Within HSE06 on r²SCAN geometries, an O atom (bonded to 2 Ga and 1 Zn; 2.81 Å from the defect) at an O vacancy holding one H (charge -1; as H on metal; the missing O was bonded to 2 In, 1 Ga and 1 Zn; nearest metals Ga at 1.9 Å, Zn at 2.1 Å, In at 2.2 Å, In at 2.4 Å and In at 3.6 Å) in a-InGaZnO (In:Ga:Zn = 3:2:1) (remark: such values missed their lab check; a learned potential made the glass; it may ionize in a larger cell; metals trap two of the electrons, and in HSE06 such forms are almost never as stable as charge +1) is found to have a quadrupole coupling C_Q of ¹⁷O of 6.14 MHz.

a missing Si atom near the SiO2/4H-SiC(1-100) interface (4-fold C-coordinated site in 4H-SiC, 3.8 Å away from interface 2) was studied in HSE (remark: one site in one model; a metastable level; the defect moves or rebonds away from this site; this method missed its lab check), where its transition level above valence band of 4H-SiC (0/-1) equals 2.45 eV, its transition level below conduction band of 4H-SiC (0/-1) equals 0.69 eV, its transition level above valence band of amorphous SiO2 (0/-1) equals 4.94 eV and its transition level below conduction band of amorphous SiO2 (0/-1) equals 2.53 eV.